{"formula": "tetragonal AmOCl(101)", "sg": "P4/nmm, No. 129", "case": "10.2 Å thin film", "xc": "PBEsol", "largest on-site spin moment [Bohr magnetons]": 5.323}